Computed values

HSE06 run on O vacancy with added 2 H near the interface of Si4O5N2 on Si(001), 0.3 Å into the amorphous Si4O5N2 from interface 1 (remark: one site in one model; not checked against measurements) finished: binding energy (positive if bound) relative to 2 separate atoms of interstitial H 4.3 Å into the amorphous Si4O5N2 (Fermi level at the VBM of Si) = 1.81 eV, binding energy (positive if bound) relative to 2 separate atoms of interstitial H 4.3 Å into the amorphous Si4O5N2 (Fermi level at mid-gap of Si) = 2.94 eV, binding energy (positive if bound) relative to 2 separate atoms of interstitial H 4.3 Å into the amorphous Si4O5N2 (Fermi level at the CBM of Si) = 2.18 eV